r2SCAN+rVV10 predicts that C23H32N4 (#1) has an elastic stiffness constant C45 of 1.4 GPa, an elastic stiffness constant C46 of -3.2 GPa and an elastic stiffness constant C56 of 1.1 GPa.
r2SCAN predicts that Cr2Rh2N (#166) has an elastic stiffness constant C11 of 401 GPa, an elastic stiffness constant C12 of 105 GPa, an elastic stiffness constant C13 of 111 GPa, an elastic stiffness constant C33 of 463 GPa, an elastic stiffness constant C44 of 109 GPa and an elastic stiffness constant C14 of 19.3 GPa.
r2SCAN predicts that In3GaO6 (#206) has an elastic stiffness constant C11 of 274 GPa, an elastic stiffness constant C12 of 128 GPa and an elastic stiffness constant C44 of 71.4 GPa.
r2SCAN+rVV10 gives NiTe2 (#186) an elastic stiffness constant C11 of 110 GPa, an elastic stiffness constant C12 of 50.2 GPa, an elastic stiffness constant C13 of 26.0 GPa, an elastic stiffness constant C33 of 53.9 GPa and an elastic stiffness constant C44 of 5.2 GPa.
r2SCAN+rVV10 predicts that C11H21NO4 (#4) has an elastic stiffness constant C46 of -2.6 GPa.
r2SCAN+rVV10 predicts that Co3RhTe8 (#12) has an elastic stiffness constant C44 of 38.1 GPa, an elastic stiffness constant C55 of 17.8 GPa, an elastic stiffness constant C66 of 18.7 GPa, an elastic stiffness constant C15 of 0.4 GPa, an elastic stiffness constant C25 of 9.5 GPa and an elastic stiffness constant C35 of -8.5 GPa.
r2SCAN predicts that Ba3Zn4Ge2 (#12) has an elastic stiffness constant C11 of 68.3 GPa, an elastic stiffness constant C12 of 21.5 GPa, an elastic stiffness constant C13 of 26.2 GPa, an elastic stiffness constant C22 of 83.2 GPa, an elastic stiffness constant C23 of 23.1 GPa and an elastic stiffness constant C33 of 68.5 GPa.
r2SCAN+U predicts that BaDyFe4O7 (#4) has an elastic stiffness constant C44 of 44.0 GPa, an elastic stiffness constant C55 of 34.0 GPa, an elastic stiffness constant C66 of 45.8 GPa, an elastic stiffness constant C15 of -7.2 GPa, an elastic stiffness constant C25 of -1.5 GPa and an elastic stiffness constant C35 of 2.7 GPa.